Compound, Case, Theory, Result
"Lu-substituted GaN in the layered hexagonal phase, kept flat, with Lu at 8.33% cation-site occupancy", "fully relaxed Ga44Lu4N48 supercell, one special quasi-random structure", r2SCAN+rVV10, mean net Bader charge of Ga 1.69 e; mean net Bader charge of Lu 1.97 e; mean net Bader charge of N -1.72 e
wurtzite Ga0.75Sc0.25N doped with 2.08% In on the cation sites, "fully relaxed Ga35Sc12InN48 supercell, one special quasi-random structure", r2SCAN+rVV10, mean net Bader charge of Ga 1.65 e; mean net Bader charge of Sc 1.89 e; mean net Bader charge of In 1.53 e; mean net Bader charge of N -1.71 e
wurtzite GaN doped with 33.3% In on the cation sites, "(0001)-oriented film at -1% biaxial strain, single Ga32In16N48 special quasirandom structure", r2SCAN+rVV10, mean net Bader charge of Ga 1.66 e; mean net Bader charge of In 1.56 e; mean net Bader charge of N -1.63 e
wurtzite GaN doped with 4.17% Er on the cation sites, "fully relaxed Ga46Er2N48 supercell, one special quasi-random structure", r2SCAN+rVV10, mean net Bader charge of Ga 1.66 e; mean net Bader charge of Er 1.93 e; mean net Bader charge of N -1.67 e
zinc-blende GaN doped with 12.5% Be on the cation sublattice and compensated by 4.17% vacancies on the N sublattice, "fully relaxed Ga42Be6N46 supercell, one special quasi-random structure", r2SCAN+rVV10, mean net Bader charge of Ga 1.63 e; mean net Bader charge of Be 1.72 e; mean net Bader charge of N -1.72 e
wurtzite GaN doped with 8.33% La on the cation sites, "(0001)-oriented film at +2% biaxial strain, single Ga44La4N48 special quasirandom structure", r2SCAN+rVV10, mean net Bader charge of Ga 1.64 e; mean net Bader charge of La 1.87 e; mean net Bader charge of N -1.66 e
Hf-doped wurtzite GaN with Hf on 18.8% of cation sites and charge-compensating vacancies on 6.25% of cation sites, "fully relaxed Ga36Hf9N48 supercell, one special quasi-random structure", r2SCAN+rVV10, mean net Bader charge of Ga 1.66 e; mean net Bader charge of Hf 2.36 e; mean net Bader charge of N -1.69 e
wurtzite GaN doped with 33.3% Y on the cation sites, "(0001)-oriented film at -2% biaxial strain, single Ga32Y16N48 special quasirandom structure", r2SCAN+rVV10, mean net Bader charge of Ga 1.62 e; mean net Bader charge of Y 1.97 e; mean net Bader charge of N -1.74 e
cubic rocksalt (B1) AlN with 83.3% gallium substitution on the cation sublattice, "fully relaxed Ga40Al8N48 supercell, one special quasi-random structure", r2SCAN+rVV10, mean net Bader charge of Ga 1.77 e; mean net Bader charge of Al 2.53 e; mean net Bader charge of N -1.90 e
rock salt GaN with Zn on 12.5% of the cation sites and Zr on 12.5% of the cation sites, "stress-free, one quasi-random Ga36Zn6Zr6N48 cell", r2SCAN+rVV10, mean net Bader charge of Ga 1.73 e; mean net Bader charge of Zr 2.39 e; mean net Bader charge of Zn 1.19 e; mean net Bader charge of N -1.74 e
"Lu-substituted GaN in the layered hexagonal phase, kept flat, with Lu at 16.7% cation-site occupancy", "εxx = εyy = -2% referred to the wurtzite phase's (0001) plane, one SQS realization, Ga40Lu8N48", r2SCAN+rVV10, mean net Bader charge of Ga 1.64 e; mean net Bader charge of Lu 1.97 e; mean net Bader charge of N -1.70 e
zinc blende Ga0.75Sc0.25N with Y on 4.17% of the cation sites, "stress-free, one quasi-random Ga34Sc12Y2N48 cell", r2SCAN+rVV10, mean net Bader charge of Ga 1.62 e; mean net Bader charge of Sc 1.88 e; mean net Bader charge of Y 1.97 e; mean net Bader charge of N -1.70 e
wurtzite Ga0.75Sc0.25N with Gd on 8.33% of the cation sites, "stress-free, one quasi-random Ga32Sc12Gd4N48 cell", r2SCAN+rVV10, mean net Bader charge of Ga 1.64 e; mean net Bader charge of Gd 1.88 e; mean net Bader charge of Sc 1.89 e; mean net Bader charge of N -1.72 e
"Zn+Ta co-substituted rocksalt GaN (cation-site fractions: 8.33% Zn, 4.17% Ta)", "fully relaxed Ga42Zn4Ta2N48 supercell, one special quasi-random structure", r2SCAN+rVV10, mean net Bader charge of Ga 1.75 e; mean net Bader charge of Ta 2.68 e; mean net Bader charge of Zn 1.22 e; mean net Bader charge of N -1.75 e